Co2PdPtNi5 (Cm) by EAM (force field) → G_VRH 63.76 GPa, modulus of elasticity (Hill average) 171.8 GPa, Γ-point frequency of the computational cell's topmost phonon branch 276.1 cm-1, ΔH_mix relative to Co2Pt2Ni5 (C2/m) and Co2Pd2Ni5 (C2/m) 7.565 meV atom⁻¹, Poisson's ratio (Hill) 0.347, longitudinal acoustic velocity (polycrystalline average) 4.920 km s⁻¹
ordered Hg0.25Zn0.75S0.25Te0.75 (Amm2) by SevenNet-0 (machine-learned potential) → G_VRH 13.81 GPa, modulus of elasticity (Hill average) 37.41 GPa, Poisson's ratio (Hill) 0.354, longitudinal acoustic velocity (polycrystalline average) 3.243 km s⁻¹, polycrystalline transverse sound velocity 1.541 km s⁻¹, Debye temperature from elastic constants 168.1 K
Ga8N2As3PSb2 (C2) by PET-MAD-S 1.6 (machine-learned potential) → G_VRH 48.44 GPa, modulus of elasticity (Hill average) 120.3 GPa, Γ-point frequency of the computational cell's topmost phonon branch 520.5 cm-1, ΔH_mix relative to Ga4NAs2Sb (I-42m) and Ga4NP2Sb (I-42m) 1.551 meV atom⁻¹, Poisson's ratio (Hill) 0.241, longitudinal acoustic velocity (polycrystalline average) 5.041 km s⁻¹
Ba2Ta15O32 (R-3) by MACE-MPA-0 (machine-learned potential) → G_VRH 65.91 GPa, modulus of elasticity (Hill average) 169.9 GPa, c11 228.6 GPa, c12 82.30 GPa, c13 98.26 GPa, c33 195.3 GPa
Zr5TiZn4 (P4/mmm) by PET-OMAD-S (machine-learned potential) (remark: doubtful: it relaxed to a cell whose proportions differ from the given one's by over 8%) → G_VRH 25.39 GPa, modulus of elasticity (Hill average) 70.33 GPa, c11 125.3 GPa, c12 78.08 GPa, c13 101.7 GPa, c33 109.5 GPa
Ta6WMo5 (Immm) by EAM (force field) → G_VRH 89.64 GPa, modulus of elasticity (Hill average) 236.9 GPa, Poisson's ratio (Hill) 0.322, longitudinal acoustic velocity (polycrystalline average) 4.853 km s⁻¹, polycrystalline transverse sound velocity 2.489 km s⁻¹, Debye temperature from elastic constants 324.6 K
AuHgS (C2/m) by r2SCAN → G_VRH 5.21 GPa, modulus of elasticity (Hill average) 14.83 GPa, Poisson's ratio (Hill) 0.423, longitudinal acoustic velocity (polycrystalline average) 2.026 km s⁻¹, polycrystalline transverse sound velocity 0.740 km s⁻¹, Debye temperature from elastic constants 85.56 K
BaSrTl4O4 (P2/m) by rev-vdW-DF2 (remark: doubtful: it relaxed to a cell whose proportions differ from the given one's by over 8%) → G_VRH 17.36 GPa, modulus of elasticity (Hill average) 44.69 GPa, Γ-point frequency of the computational cell's topmost phonon branch 395.5 cm-1, ΔH_mix relative to SrTl2O2 (R-3m) and BaTl2O2 (R-3m) 5.789 meV atom⁻¹, Poisson's ratio (Hill) 0.287
Sc2NiIn (P4/mmm) by MACE-MPA-0 (machine-learned potential) → G_VRH 39.78 GPa, modulus of elasticity (Hill average) 102.3 GPa, c11 130.1 GPa, c12 44.14 GPa, c13 65.38 GPa, c33 108.5 GPa
CsRbNbCl4Br2 (I-4m2) by PET-OMat-S (machine-learned potential) → G_VRH 3.14 GPa, modulus of elasticity (Hill average) 8.42 GPa, Γ-point frequency of the computational cell's topmost phonon branch 298.9 cm-1, ΔH_mix relative to Rb2NbCl4Br2 (I4/mmm) and Cs2NbCl4Br2 (I4/mmm) 1.751 meV atom⁻¹, Poisson's ratio (Hill) 0.340, longitudinal acoustic velocity (polycrystalline average) 1.977 km s⁻¹
MnCoFe3Ni3 (I4mm) by MACE-MPA-0 (machine-learned potential) → G_VRH 69.63 GPa, modulus of elasticity (Hill average) 180.8 GPa, Γ-point frequency of the computational cell's topmost phonon branch 256.3 cm-1, ΔH_mix relative to Mn2Fe3Ni3 (P4mm) and Co2Fe3Ni3 (P4mm) 17.29 meV atom⁻¹, Poisson's ratio (Hill) 0.298, longitudinal acoustic velocity (polycrystalline average) 5.415 km s⁻¹
Ca4ZnO5 (I4) by PBEsol → G_VRH 66.73 GPa, modulus of elasticity (Hill average) 167.7 GPa, c11 211.9 GPa, c12 92.14 GPa, c13 62.57 GPa